DFT results

We ran r2SCAN with spin–orbit coupling on C16H15NO2S [P-1] and found that its valence spin splitting is 0.00 meV, its valence spin splitting coefficient α is 0.00 eV Å, its conduction spin splitting is 0.00 meV and its conduction spin splitting coefficient α is 0.00 eV Å.

We ran r2SCAN+rVV10 on MnGaSe3 [C2/m] and found that its volume is 24.0 Å³/atom.